1. hydroxylated α-quartz SiO2(0001) with 9.7 geminal silanols per nm², etch step (*O)SiF3 + HF(g) → *OH + SiF4(g) (HF breaking the last Si-O back bond; once the site has reacted with 1 HF), 1.44 nm^2 surface supercell: HSE06-D3(BJ)//r2SCAN+rVV10 (remark: r2SCAN+rVV10 missed its lab check on barriers; a higher saddle may lie on the way) activation barrier (from the adsorbed state) 1.52 eV, transition-state energy (relative to the separated reactants) 1.04 eV, reverse barrier (from the adsorbed products) 1.50 eV